When CH3Cl (P21/c, No. 14) is calculated with rVV10, the lattice constant b is 8.567 Å, the lattice constant c is 7.270 Å, the density is 1.385 g/cm³, the mean distance to the nearest neighbour is 1.236 Å and the β of the conventional cell is 109.4 °.